Simulation summary

MS-B86bl run on (11-20) FrPbCO₃F surface (space group P-6m2, no. 187), 13.5-Å-thick slab finished: conduction band minimum below the vacuum level = 1.63 eV
HSE run on BaAgO₂ (space group Cmmm, no. 65) finished: Debye temperature from elastic constants = 345.2 K
HSE run on MgZnPt₃Si (space group R3m, no. 160) finished: DOS near EF (about ±0.4 eV) = 0.189 states/eV per atom
N12 run on ordered Hf₀.₅Ti₀.₅S₀.₅Se₁.₅ (space group Pm, no. 6), 2D sheet, N = 3 layers finished: DOS near EF (about ±0.2 eV) = 0.152 states/eV per atom
HISS run on BSe (space group Fmm2), sheet, 4 layers (remark: doubtful) finished: average electron effective mass = 0.29 m_0
HSE12s run on Y6TaO12 (space group R-3), S substituting for O (next to 4 Y), 8.33% S finished: DOS near EF (about ±0.4 eV) = 0.141 states/eV per atom
GGA-PBEsol run on Cs₂Se (space group Fdd2, no. 43) finished: a-axis lattice constant = 10.56 Å, b = 19.25 Å, c = 5.429 Å, calculated density = 4.151 g cm⁻³, average nearest-neighbour interatomic distance = 3.463 Å, closest atom–atom distance = 3.463 Å [measured: Cs2Se (phase not stated): density 4.39 g/cm³ (pycnometric)]
r²SCAN+SOC run on TiIr₂Ga (space group P4/mmm, no. 123), Al substituting for Ga (AlGa), 1 in every 8 substituted finished: substitution energy = -0.92 eV